[r2SCAN+rVV10] C10H8Cl2MnN2 (Pban, #50): max. phonon frequency = 3175 cm-1, centroid of the phonon DOS = 1040 cm-1, θD (from mean phonon frequency) = 1994 K, largest phonon band gap = 1514 cm-1, ZPVE = 193.3 meV atom⁻¹, specific heat cv at 298 K = 0.835 J/(g K)
[r2SCAN+rVV10] HgAs2 (mercury arsenide) (P-3m1, #164) (remark: may be too low, without LO-TO splitting): max. phonon frequency = 311 cm-1
[r2SCAN] NaS2 (I-42d): max. phonon frequency = 473 cm-1, centroid of the phonon DOS = 190 cm-1, θD (from mean phonon frequency) = 364 K, largest phonon band gap = 180 cm-1, ZPVE = 35.3 meV atom⁻¹, specific heat cv at 298 K = 0.784 J/(g K)
[r2SCAN+rVV10] Mg3MnTe4 (magnesium manganese telluride) (Pmn21, #31): max. phonon frequency = 283 cm-1, frequency of the highest longitudinal optical (LO) mode at the Γ point = 282 cm-1, centroid of the phonon DOS = 151 cm-1, θD (from mean phonon frequency) = 290 K, largest phonon band gap = 62 cm-1, ZPVE = 28.1 meV atom⁻¹
[r2SCAN] LiPd (P-6m2): max. phonon frequency = 458 cm-1, centroid of the phonon DOS = 231 cm-1, θD (from mean phonon frequency) = 443 K, largest phonon band gap = 0 cm-1, ZPVE = 43.0 meV atom⁻¹, specific heat cv at 298 K = 0.389 J/(g K)
[r2SCAN] Ag2ZnSiS4 (Pc, #7): max. phonon frequency = 534 cm-1, frequency of the highest longitudinal optical (LO) mode at the Γ point = 534 cm-1, centroid of the phonon DOS = 216 cm-1, θD (from mean phonon frequency) = 414 K, largest phonon band gap = 85 cm-1, ZPVE = 40.1 meV atom⁻¹
[r2SCAN+rVV10] RbKCa2Sb2 (rubidium potassium calcium antimonide) (P4mm, #99): max. phonon frequency = 237 cm-1, centroid of the phonon DOS = 109 cm-1, θD (from mean phonon frequency) = 209 K, largest phonon band gap = 8 cm-1, ZPVE = 20.3 meV atom⁻¹, specific heat cv at 298 K = 0.324 J/(g K)
[r2SCAN] terbium metaborate (TbB3O6) (Pbcn, #60): max. phonon frequency = 1549 cm-1, centroid of the phonon DOS = 610 cm-1, θD (from mean phonon frequency) = 1170 K, largest phonon band gap = 45 cm-1, ZPVE = 113.4 meV atom⁻¹, specific heat cv at 298 K = 0.487 J/(g K)
[r2SCAN] B-type AlP3O9 (P21/c): max. phonon frequency = 1381 cm-1, frequency of the highest longitudinal optical (LO) mode at the Γ point = 1366 cm-1, centroid of the phonon DOS = 571 cm-1, θD (from mean phonon frequency) = 1095 K, largest phonon band gap = 79 cm-1, ZPVE = 106.1 meV atom⁻¹
[r2SCAN] RhSn intermetallic (P213, #198): max. phonon frequency = 215 cm-1, centroid of the phonon DOS = 140 cm-1, θD (from mean phonon frequency) = 269 K, largest phonon band gap = 0 cm-1, ZPVE = 26.0 meV atom⁻¹, specific heat cv at 298 K = 0.216 J/(g K)
[r2SCAN+rVV10] CsRb2Bi (Fm-3m): max. phonon frequency = 86 cm-1, frequency of the highest longitudinal optical (LO) mode at the Γ point = 83 cm-1, centroid of the phonon DOS = 55 cm-1, θD (from mean phonon frequency) = 105 K, largest phonon band gap = 0 cm-1, ZPVE = 10.1 meV atom⁻¹
[r2SCAN+rVV10] AuCrTe4 (P2/m) (remark: may be too low, without LO-TO splitting): max. phonon frequency = 245 cm-1
[r2SCAN+rVV10] cesium tetrabromocuprate (Cs2CuBr4) (Pnma, #62): max. phonon frequency = 248 cm-1, frequency of the highest longitudinal optical (LO) mode at the Γ point = 241 cm-1, centroid of the phonon DOS = 86 cm-1, θD (from mean phonon frequency) = 165 K, largest phonon band gap = 61 cm-1, ZPVE = 16.0 meV atom⁻¹
[r2SCAN] gamma-lithium orthovanadate: max. phonon frequency = 954 cm-1, frequency of the highest longitudinal optical (LO) mode at the Γ point = 954 cm-1, centroid of the phonon DOS = 426 cm-1, θD (from mean phonon frequency) = 818 K, largest phonon band gap = 210 cm-1, ZPVE = 79.3 meV atom⁻¹
[r2SCAN] barium zinc niobate (Ba3ZnNb2O9) (P-3m1, #164): max. phonon frequency = 800 cm-1, frequency of the highest longitudinal optical (LO) mode at the Γ point = 787 cm-1, centroid of the phonon DOS = 296 cm-1, θD (from mean phonon frequency) = 567 K, largest phonon band gap = 76 cm-1, ZPVE = 55.0 meV atom⁻¹
[r2SCAN] Ba2LaF8 (barium lanthanum fluoride) (Immm, #71) (remark: has imaginary modes; may be too low, without LO-TO splitting): max. phonon frequency = 394 cm-1
[r2SCAN] TbRh2Ge2 (I4/mmm): max. phonon frequency = 281 cm-1, centroid of the phonon DOS = 164 cm-1, θD (from mean phonon frequency) = 315 K, largest phonon band gap = 30 cm-1, ZPVE = 30.5 meV atom⁻¹, specific heat cv at 298 K = 0.230 J/(g K)
[r2SCAN] YCuO3 (yttrium copper oxide) (Pbcm, #57): max. phonon frequency = 711 cm-1, centroid of the phonon DOS = 359 cm-1, θD (from mean phonon frequency) = 688 K, largest phonon band gap = 10 cm-1, ZPVE = 66.7 meV atom⁻¹, specific heat cv at 298 K = 0.476 J/(g K)
[r2SCAN+rVV10] CaYCuTeSe2 (Cmcm, #63): max. phonon frequency = 237 cm-1, frequency of the highest longitudinal optical (LO) mode at the Γ point = 237 cm-1
[r2SCAN] MgZr2O5 (magnesium zirconium oxide) (Cmcm, #63): max. phonon frequency = 808 cm-1, frequency of the highest longitudinal optical (LO) mode at the Γ point = 808 cm-1, centroid of the phonon DOS = 366 cm-1, θD (from mean phonon frequency) = 702 K, largest phonon band gap = 0 cm-1, ZPVE = 68.1 meV atom⁻¹
[r2SCAN] Ba4ZrN4 (barium zirconium nitride) (P-1, #2): max. phonon frequency = 654 cm-1, frequency of the highest longitudinal optical (LO) mode at the Γ point = 652 cm-1, centroid of the phonon DOS = 213 cm-1, θD (from mean phonon frequency) = 409 K, largest phonon band gap = 66 cm-1, ZPVE = 39.7 meV atom⁻¹
[r2SCAN] NbNiGa intermetallic (F-43m, #216): max. phonon frequency = 304 cm-1, frequency of the highest longitudinal optical (LO) mode at the Γ point = 304 cm-1, centroid of the phonon DOS = 206 cm-1, θD (from mean phonon frequency) = 395 K, largest phonon band gap = 0 cm-1, ZPVE = 38.3 meV atom⁻¹
[r2SCAN+rVV10] příbramite (copper antimony diselenide): max. phonon frequency = 225 cm-1, centroid of the phonon DOS = 128 cm-1, θD (from mean phonon frequency) = 246 K, largest phonon band gap = 0 cm-1, ZPVE = 23.8 meV atom⁻¹, specific heat cv at 298 K = 0.280 J/(g K)
[r2SCAN+rVV10] iodyl fluoride (IO2F) (P212121, #19): max. phonon frequency = 856 cm-1, frequency of the highest longitudinal optical (LO) mode at the Γ point = 856 cm-1, centroid of the phonon DOS = 324 cm-1, θD (from mean phonon frequency) = 621 K, largest phonon band gap = 90 cm-1, ZPVE = 60.2 meV atom⁻¹